{"compound": "monoclinic Sc6Bi3As2Te", "space_group": "#12", "method": "r2SCAN", "worst-axis ρ_0λ [×10⁻¹⁶ Ω m²]": 38.9}